compound	space group	theory	C_abs/V of a small sphere in water (400–700 nm) [μm²/μm³]	C_abs/V of a small sphere in water (700–1350 nm) [μm²/μm³]
SrPt2Si	P6222	r2SCAN meta-GGA	17	7.5
Sr2MgGa3Al4	P-4m2	r2SCAN meta-GGA	9.9	4.9
Sc2Ir5AlSi2	P4/mbm	r2SCAN meta-GGA	16	2.9
Cu9Al2Ge	P4/mmm	r2SCAN meta-GGA	25	2.1
Pd5Bi2Sb2	C2/m	r2SCAN meta-GGA	16	4.4
ZrIr2	I4_1/amd	r2SCAN meta-GGA	9.0	5.0
Ta4CoAs	P4/mcc	r2SCAN meta-GGA	9.4	3.5
Zr3AsN	Cmcm	r2SCAN meta-GGA	18	4.7